Computed values

r²SCAN+rVV10 predicts that FrNaBr2 (P4/nmm, no. 129) has an electron effective mass m_n* (density of states) of 0.33 m_0, a 300 K effective density of conduction-band states N_C of 4.8e+18 per cm³, an energy offset of the second conduction band from the first of 1.14 eV, a m_h* of 1.7 m_0, a m*_DOS,h of 10 m_0 and a N_v at room temperature of 8e+20 per cm³.
r²SCAN+rVV10 gives TlAg2SbCl6 (R-3, no. 148) an electron effective mass m_n* (density of states) of 3.2 m_0, a 300 K effective density of conduction-band states N_C of 1.5e+20 per cm³, an energy offset of the second conduction band from the first of 0.49 eV, a m_h* of 2.8 m_0, a m*_DOS,h of 4.4 m_0 and a N_v at room temperature of 2.3e+20 per cm³.
r²SCAN+rVV10 predicts that C8H16N2O3 (P-1, no. 2) has an electron effective mass m_n* (density of states) of 5.9 m_0, a 300 K effective density of conduction-band states N_C of 3.6e+20 per cm³, an energy offset of the second conduction band from the first of 0.21 eV, a m_h* of 10 m_0, a m*_DOS,h of 12 m_0 and a N_v at room temperature of 1.1e+21 per cm³.
r²SCAN+U+rVV10 gives Fr2LiMoI6 (Fm-3m, no. 225) an electron effective mass m_n* (density of states) of 0.74 m_0, a 300 K effective density of conduction-band states N_C of 1.6e+19 per cm³, a spacing of the two lowest conduction bands in the spin channel of the CBM of 0.33 eV, a m_h* of 1.1 m_0, a m*_DOS,h of 4.1 m_0 and a N_v at room temperature of 2.1e+20 per cm³.
r²SCAN+rVV10 gives Li3CmI6 (C2, no. 5) an electron effective mass m_n* (density of states) of 22 m_0, a 300 K effective density of conduction-band states N_C of 2.6e+21 per cm³, a spacing of the two lowest conduction bands in the spin channel of the CBM of 0.07 eV, an energy of the opposite-spin conduction band minimum above the CBM of 0.68 eV, a m_h* of 1.3 m_0 and a m*_DOS,h of 1.4 m_0.
r²SCAN+U predicts that Co2V2O5(SeO3)2 (P21/m, no. 11) has an electron effective mass m_n* (density of states) of 6.0 m_0, a 300 K effective density of conduction-band states N_C of 3.6e+20 per cm³, a spacing of the two lowest conduction bands in the spin channel of the CBM of 0.00 eV, a m_h* of 19 m_0, a m*_DOS,h of 15 m_0 and a N_v at room temperature of 1.5e+21 per cm³.
r2SCAN gives YbYGe2O7 (C2) an electron effective mass m_n* (density of states) of 13 m_0, a 300 K effective density of conduction-band states N_C of 1.2e+21 per cm³, a spacing of the two lowest conduction bands in the spin channel of the CBM of 3.02 eV, an energy of the opposite-spin conduction band minimum above the CBM of 3.11 eV, a m_h* of 44 m_0 and a m*_DOS,h of 18 m_0.
r2SCAN gives Cs4U2V2O13 (Pmmn, no. 59) an electron effective mass m_n* (density of states) of 23 m_0, a 300 K effective density of conduction-band states N_C of 2.7e+21 per cm³, an energy offset of the second conduction band from the first of 0.00 eV, a m_h* of 4.4 m_0, a m*_DOS,h of 4.0 m_0 and a N_v at room temperature of 2e+20 per cm³.
r2SCAN predicts that MgGeP2 (P-4m2, no. 115) has an electron effective mass m_n* (density of states) of 0.40 m_0, a 300 K effective density of conduction-band states N_C of 6.4e+18 per cm³, an energy offset of the second conduction band from the first of 0.62 eV, a m_h* of 0.61 m_0, a m*_DOS,h of 3.7 m_0 and a N_v at room temperature of 1.8e+20 per cm³.
r2SCAN predicts that TbScGe2O7 (C2, no. 5) has an electron effective mass m_n* (density of states) of 0.48 m_0, a 300 K effective density of conduction-band states N_C of 8.3e+18 per cm³, an energy offset of the second conduction band from the first of 0.88 eV, a m_h* of 2.5 m_0, a m*_DOS,h of 4.1 m_0 and a N_v at room temperature of 2.1e+20 per cm³.
r²SCAN+rVV10 predicts that Cs2SnI2Br4 (I4/mmm, no. 139) has an electron effective mass m_n* (density of states) of 0.32 m_0, a 300 K effective density of conduction-band states N_C of 4.6e+18 per cm³, an energy offset of the second conduction band from the first of 3.94 eV, a m_h* of 1.2 m_0, a m*_DOS,h of 3.2 m_0 and a N_v at room temperature of 1.4e+20 per cm³.
r²SCAN+U predicts that SrCrAmO4 (I4mm, no. 107) has an electron effective mass m_n* (density of states) of 24 m_0, a 300 K effective density of conduction-band states N_C of 3e+21 per cm³, a spacing of the two lowest conduction bands in the spin channel of the CBM of 0.01 eV, a m_h* of 8.4 m_0, a m*_DOS,h of 7.9 m_0 and a N_v at room temperature of 5.6e+20 per cm³.
r²SCAN+U predicts that Na2CoAuO4 (Amm2, no. 38) has an electron effective mass m_n* (density of states) of 2.2 m_0, a 300 K effective density of conduction-band states N_C of 8.3e+19 per cm³, a spacing of the two lowest conduction bands in the spin channel of the CBM of 0.14 eV, a m_h* of 5.1 m_0, a m*_DOS,h of 6.4 m_0 and a N_v at room temperature of 4.1e+20 per cm³.
r2SCAN predicts that Li2CaSiO4 (I-42m) has an electron effective mass m_n* (density of states) of 0.51 m_0, a 300 K effective density of conduction-band states N_C of 9.2e+18 per cm³, an energy offset of the second conduction band from the first of 0.54 eV, a m_h* of 2.8 m_0, a m*_DOS,h of 2.6 m_0 and a N_v at room temperature of 1.1e+20 per cm³.
r²SCAN+rVV10 gives Cs4AuH3 (Pmmm, no. 47) an electron effective mass m_n* (density of states) of 0.45 m_0, a 300 K effective density of conduction-band states N_C of 7.5e+18 per cm³, an energy offset of the second conduction band from the first of 0.45 eV, a m_h* of 0.95 m_0, a m*_DOS,h of 1.1 m_0 and a N_v at room temperature of 3e+19 per cm³.
r2SCAN predicts that MgAl2TiO6 (R3) has an electron effective mass m_n* (density of states) of 22 m_0, a 300 K effective density of conduction-band states N_C of 2.7e+21 per cm³, an energy offset of the second conduction band from the first of 0.03 eV, a m_h* of 3.4 m_0, a m*_DOS,h of 5.3 m_0 and a N_v at room temperature of 3.1e+20 per cm³.
r²SCAN+rVV10 predicts that K3AgU3S8 (R-3m, no. 166) has an electron effective mass m_n* (density of states) of 7.0 m_0, a 300 K effective density of conduction-band states N_C of 4.6e+20 per cm³, a spacing of the two lowest conduction bands in the spin channel of the CBM of 0.00 eV, an energy of the opposite-spin conduction band minimum above the CBM of 0.87 eV, a m_h* of 5.2 m_0 and a m*_DOS,h of 6.8 m_0.
r2SCAN gives BaMg2F7 (Cmmm, no. 65) an electron effective mass m_n* (density of states) of 29 m_0, a 300 K effective density of conduction-band states N_C of 4e+21 per cm³, a m_h* of 6.5 m_0, a m*_DOS,h of 6.6 m_0, a N_v at room temperature of 4.2e+20 per cm³ and an energy separation to the next valence band of the same spin of 0.00 eV.
r2SCAN gives NaTlOsF6 (P312, no. 149) an electron effective mass m_n* (density of states) of 11 m_0, a 300 K effective density of conduction-band states N_C of 9e+20 per cm³, a spacing of the two lowest conduction bands in the spin channel of the CBM of 0.00 eV, an energy of the opposite-spin conduction band minimum above the CBM of 1.81 eV, a m_h* of 45 m_0 and a m*_DOS,h of 15 m_0.
r²SCAN+rVV10 predicts that CsTlCl3 (I4/m, no. 87) has an electron effective mass m_n* (density of states) of 1.1 m_0, a 300 K effective density of conduction-band states N_C of 3e+19 per cm³, an energy offset of the second conduction band from the first of 3.87 eV, a m_h* of 0.70 m_0, a m*_DOS,h of 1.4 m_0 and a N_v at room temperature of 4e+19 per cm³.
r2SCAN predicts that InGe2NbO8 (I-4m2) has an electron effective mass m_n* (density of states) of 2.9 m_0, a 300 K effective density of conduction-band states N_C of 1.2e+20 per cm³, an energy offset of the second conduction band from the first of 0.70 eV, a m_h* of 3.2 m_0, a m*_DOS,h of 10 m_0 and a N_v at room temperature of 8.1e+20 per cm³.
r2SCAN predicts that Sr2ZnO2Cl2 (I4/mmm, no. 139) has an electron effective mass m_n* (density of states) of 0.44 m_0, a 300 K effective density of conduction-band states N_C of 7.3e+18 per cm³, an energy offset of the second conduction band from the first of 0.92 eV, a m_h* of 0.74 m_0, a m*_DOS,h of 2.0 m_0 and a N_v at room temperature of 6.9e+19 per cm³.
r2SCAN predicts that AcAl(PO4)2 (C2/m, no. 12) has an electron effective mass m_n* (density of states) of 0.57 m_0, a 300 K effective density of conduction-band states N_C of 1.1e+19 per cm³, an energy offset of the second conduction band from the first of 1.08 eV, a m_h* of 2.2 m_0, a m*_DOS,h of 4.6 m_0 and a N_v at room temperature of 2.5e+20 per cm³.
r²SCAN+rVV10 predicts that C17H12O4 (P-1) has an electron effective mass m_n* (density of states) of 7.8 m_0, a 300 K effective density of conduction-band states N_C of 5.5e+20 per cm³, an energy offset of the second conduction band from the first of 0.01 eV, a m_h* of 3.5 m_0, a m*_DOS,h of 4.1 m_0 and a N_v at room temperature of 2.1e+20 per cm³.